[r2SCAN+rVV10] GaTeF (space group Pm): C11 = 32.3 GPa, C12 = 24.2 GPa, C13 = 15.0 GPa, C22 = 87.9 GPa, C23 = 10.2 GPa, C33 = 82.6 GPa
[r2SCAN] Sn₃GaHf₅ (space group P6₃/mcm): C11 = 234 GPa, C12 = 82.6 GPa, C13 = 60.4 GPa, C33 = 244 GPa, C44 = 73.3 GPa
[r2SCAN] Pt₂RbS₃ (space group R3̄m): C11 = 97.5 GPa, C12 = 32.9 GPa, C13 = 17.2 GPa, C33 = 37.6 GPa, C44 = 8.0 GPa, C14 = -1.8 GPa
[r2SCAN] K₂S₂O₆ (space group P321): C11 = 26.0 GPa, C12 = 10.4 GPa, C13 = 8.7 GPa, C33 = 27.9 GPa, C44 = 13.2 GPa, C14 = -0.6 GPa
[r2SCAN+rVV10] C₆H₆BrCdNO₃ (space group P1̄): C11 = 20.4 GPa, C12 = 17.1 GPa, C13 = 11.5 GPa, C22 = 59.7 GPa, C23 = 16.3 GPa, C33 = 21.2 GPa
[r2SCAN] MgNiRhGa (space group F-43m): C11 = 170 GPa, C12 = 149 GPa, C44 = 93.9 GPa
[r2SCAN] Cu5Ge2 (space group Cmcm): C11 = 155 GPa, C12 = 106 GPa, C13 = 103 GPa, C22 = 216 GPa, C23 = 108 GPa, C33 = 154 GPa
[r2SCAN+rVV10] C28H32Br2CuN8O2 (space group P-1): C11 = 15.5 GPa, C12 = 11.4 GPa, C13 = 13.1 GPa, C22 = 24.0 GPa, C23 = 13.7 GPa, C33 = 33.0 GPa
[r2SCAN] PdNb₂Ta₈ (space group C2/m): C44 = 63.1 GPa, C55 = 58.0 GPa, C66 = 61.0 GPa, C15 = -0.3 GPa, C25 = 3.0 GPa, C35 = 0.4 GPa
[r2SCAN+rVV10] La₆SiAs₂S₃ (space group C2/m): C11 = 165 GPa, C12 = 27.8 GPa, C13 = 29.8 GPa, C22 = 132 GPa, C23 = 68.8 GPa, C33 = 126 GPa
[r2SCAN] FeTeSe (space group P2/m): C44 = 31.8 GPa, C55 = 36.5 GPa, C66 = 26.0 GPa, C15 = 18.1 GPa, C25 = 4.2 GPa, C35 = 26.5 GPa
[r2SCAN] ZnAg₄ (space group Immm): C11 = 154 GPa, C12 = 91.6 GPa, C13 = 71.5 GPa, C22 = 117 GPa, C23 = 104 GPa, C33 = 139 GPa
[r2SCAN] InPtPdMn (space group I4̄m2): C11 = 244 GPa, C12 = 69.8 GPa, C13 = 146 GPa, C33 = 166 GPa, C44 = 73.4 GPa, C66 = 2.2 GPa
[r2SCAN] Li3Sc(BO3)2 (space group P21/c): C11 = 234 GPa, C12 = 46.7 GPa, C13 = 46.0 GPa, C22 = 146 GPa, C23 = 73.5 GPa, C33 = 187 GPa
[r2SCAN] Rh₃Ru₂Ca₂B₄ (space group Fmmm): C44 = 62.4 GPa, C55 = 75.6 GPa, C66 = 61.7 GPa
[r2SCAN] YKRb₂F₆ (space group P2₁/c): C46 = -2.0 GPa